Computed values

Pt diffusion along the Si-terminated 3C-SiC(111)/Cu(111) coincidence interface, 13:9 supercell match, relative rotation 13.9°, with the strain (-1.4% and -1.4%) applied to SiC by DFT-PBEsol (remark: the same calculation in r2SCAN missed its lab check; an idealized interface) -> Q along [-101] (formation + migration) 2.24 eV, Q along [1-21] (formation + migration) 2.24 eV, activation energy in the easiest direction minus the bulk value -0.18 eV, effective boundary activation energy with segregation, Qgb + E_seg, minus the bulk activation energy (lowest-Q direction) -0.61 eV
Sn diffusion along the [1-210] symmetric tilt boundary with a (10-12) boundary plane in hcp Ru by DFT-r2SCAN (remark: this method missed its lab check) -> Q along [1-210] (formation + migration) 3.62 eV, Q along [10-1-1] (formation + migration) 4.14 eV, activation energy in the easiest direction minus the bulk value -1.16 eV, effective boundary activation energy with segregation, Qgb + E_seg, minus the bulk activation energy (lowest-Q direction) -1.66 eV
Ga diffusion along the coincidence interface of Ru(0001) with Ti-terminated TiN(111), matched at 16:13 surface cells, rotated by 13.9°, TiN strained by 0.3% and 0.3% by DFT-r2SCAN (remark: this method missed its lab check; an idealized interface) -> Q along [2-1-10] (formation + migration) 3.59 eV, Q along [01-10] (formation + migration) 3.59 eV, activation energy in the easiest direction minus the bulk value -1.07 eV, effective boundary activation energy with segregation, Qgb + E_seg, minus the bulk activation energy (lowest-Q direction) -1.60 eV
C diffusion along the Σ13 (431)[-111] symmetric tilt grain boundary in fcc Cu by RPBE (remark: the same calculation in r2SCAN missed its lab check) -> Q along [-111] (formation + migration) 0.70 eV, Q along [2-57] (formation + migration) 0.99 eV, activation energy in the easiest direction minus the bulk value -0.35 eV, effective boundary activation energy with segregation, Qgb + E_seg, minus the bulk activation energy (lowest-Q direction) -0.96 eV
Cl diffusion along the coincidence interface of Cu(111) with Al-terminated wurtzite AlN(0001), 13:9 supercell match, relative rotation 13.9°, with the strain (-2.2% and -2.2%) applied to AlN by DFT-PBEsol (remark: the same calculation in r2SCAN missed its lab check; an idealized interface; may depend on the cell's width) -> Q along [-101] (formation + migration) 1.95 eV, Q along [1-21] (formation + migration) 1.95 eV, activation energy in the easiest direction minus the bulk value 0.35 eV, effective boundary activation energy with segregation, Qgb + E_seg, minus the bulk activation energy (lowest-Q direction) -1.23 eV
O grain-boundary diffusion in fcc Ag along the Σ5 (310)[001] symmetric tilt boundary by DFT-r2SCAN (remark: this method missed its lab check) -> Q along [001] (formation + migration) 0.32 eV, Q along [1-30] (formation + migration) 0.65 eV, activation energy in the easiest direction minus the bulk value -0.16 eV, effective boundary activation energy with segregation, Qgb + E_seg, minus the bulk activation energy (lowest-Q direction) -0.86 eV
O diffusion along the coincidence interface of Cu(111) with Al-terminated α-Al2O3(0001), matched at 13:4 surface cells, rotated by 13.9°, Al2O3 strained by -4.2% and -4.2% by DFT-PBEsol (remark: the same calculation in r2SCAN missed its lab check; an idealized interface; the cell's two interfaces act on each other across the thin layer) -> Q along [-101] (formation + migration) 1.73 eV, Q along [1-21] (formation + migration) 1.73 eV, activation energy in the easiest direction minus the bulk value 1.16 eV, effective boundary activation energy with segregation, Qgb + E_seg, minus the bulk activation energy (lowest-Q direction) -1.42 eV
O diffusion along the Σ11 (113)[1-10] symmetric tilt grain boundary in fcc Al by DFT-r2SCAN (remark: this method missed its lab check) -> Q along [1-10] (formation + migration) 0.75 eV, Q along [33-2] (formation + migration) 1.06 eV, activation energy in the easiest direction minus the bulk value -0.49 eV, effective boundary activation energy with segregation, Qgb + E_seg, minus the bulk activation energy (lowest-Q direction) -0.60 eV
O diffusion along the coincidence interface of Ir(111) with β-Si3N4(0001), matched at 25:3 surface cells, rotated by 30°, Si3N4 strained by 3.2% and 3.2% by RPBE (remark: the same calculation in r2SCAN missed its lab check; an idealized interface; metastable, as the host can rebuild around the defect; some host atoms leave their sites in the lowest form) -> Q along [-101] (formation + migration) 2.44 eV, Q along [1-21] (formation + migration) 2.44 eV, activation energy in the easiest direction minus the bulk value -0.19 eV, effective boundary activation energy with segregation, Qgb + E_seg, minus the bulk activation energy (lowest-Q direction) -3.79 eV
H diffusion along the coincidence interface of Ru(0001) with Ti(0001), matched at 16:13 surface cells, rotated by 13.9°, Ti strained by 2.2% and 2.2% by DFT-PBEsol (remark: the same calculation in r2SCAN missed its lab check; an idealized interface; metastable, as the host can rebuild around the defect; the defect probably lies lower away from the interface) -> Q along [2-1-10] (formation + migration) 0.45 eV, Q along [01-10] (formation + migration) 0.45 eV, activation energy in the easiest direction minus the bulk value -0.13 eV, effective boundary activation energy with segregation, Qgb + E_seg, minus the bulk activation energy (lowest-Q direction) -0.64 eV